First-principles data

In4AlN3P2 [R3m], (11-20) surface, film thickness 5.5 Å | HISS+SOC (remark: doubtful: this k-mesh is coarse for a metal) | conduction band minimum below the vacuum level: 4.10 eV
Ti5NbIr6 [Immm], neutral N at an interstitial site (N_i), 24-site supercell | HSE06 (remark: doubtful: the average over energy may be far from the value at the Fermi level itself, and can even change the other way) | electronic DOS in a window of about ±0.4 eV centered on the Fermi energy: 0.310 states/eV per atom
Co2NiAgAl4 [Cmmm], neutral Al-on-Ni antisite, 32-atom cell | HSE03 | electronic DOS in a window of about ±0.4 eV centered on the Fermi energy: 0.337 states/eV per atom
SrAl2P2 [P63/mmc] | MVS | calculated largest Eg near the Fermi energy: 0.514 eV | calculated HOMO-LUMO gap: 0.514 eV
Zr2Ta2WC5 [C2/m], neutral Zr vacancy, 30-atom cell, from the pure elements | r2SCAN+SOC (remark: doubtful: it includes the strain energy of another functional's geometry) | energy of formation: 5.43 eV
ScRu2CoGa4 [R-3m], (11-20) surface, film thickness 6.4 Å | PET-OMat-S (machine-learned potential) | surface energy σ: 1.26 J/m²
In2Ga2AsSb3 [P3m1], (11-20) surface, film thickness 6.6 Å | r2SCAN+D3(BJ) | conduction band minimum below the vacuum level: 4.35 eV
InAlS3 [C2/m], 2D form, 2 layers thick | r2SCAN+D3(BJ)-ATM | conduction band minimum below the vacuum level: 5.14 eV